[PBEsol] CuAg₂AsS₄ (Fmm2): V/N = 20.4 Å³ per atom